First-principles data

According to ωB97M-V/C-PCM//B3LYP-D4, H$_3$PO$_4$-mediated Si–N bond cleavage in the Si(OH)$_3$-N(SiH$_3$)$_2$ cluster model of SiN_x in water (3 further explicit waters, etchant at 1 mol/L, associative path) (remark: this method missed its lab check; the change with temperature is unreliable; ωB97M-V's Si-N barriers are far below those from measured etch rates) has a log10 of the per-bond transition state theory rate in s⁻¹ at 80 °C in 1 M etchant of 0.5 and a log10 of the per-bond transition state theory rate in s⁻¹ at 160 °C in 1 M etchant of 0.6.
According to PBE0-D3(BJ), the gas-phase reaction La(OMe)3 + H2O → La(OH)(OMe)2 + MeOH (remark: not checked against measurements; the saddle lies below the separated products; the reactants first form a complex; the barrier from the reactants' complex may be much higher) has a one-step barrier height in enthalpy at 298 K with respect to the free reactants of -63.9 kJ/mol and a S(TS) − ΣS(separated reactants) at 298 K and 1 bar, one step of -152 J/(mol K).
According to r2SCAN ΔSCF on r2SCAN+rVV10 geometries, an N atom (bonded to 2 C, and to Al of the surface) of intact adsorbed pyridine on F/a-Al$_2$O$_3$ at 7.2 F atoms nm⁻² (coverage 0.90 per nm²) (remark: not checked against measurements; one small patch, and a learned potential made the glass; the surface is metastable, as it has a lower form) has a core-level N 1s binding-energy shift (relative to N bonded to 2 C in gaseous pyridine) of 2.16 eV, an initial-state part of the N 1s shift (relative to N bonded to 2 C in gaseous pyridine) of 3.11 eV and a final-state (screening) part of the N 1s shift (relative to N bonded to 2 C in gaseous pyridine) of -0.95 eV.
According to r2SCAN ΔSCF, a Hf atom (bonded to 5 O at 1.99 to 2.63 Å and 2 Ti at 2.94 to 3.65 Å; 2.8 Å into the orthorhombic Hf0.5Zr0.5O2 from the electrode's outer plane that the polarization points away from) in a stack of TiN(111)/orthorhombic Hf$_{0.5}$Zr$_{0.5}$O$_2$/TiN(111) stack (remark: atoms' shifts narrowly missed their lab check; one small model of the interface; the stack's own moments are left out; a final state screened by an electron from the metal, up to 1 eV under the poorly screened one; the oxide's binding energies are probably too high) has an E$_B$^F(Hf 4f, solid) − E$_B$^V(Hf 4f, HfF$_4$ gas) of -8.93 eV.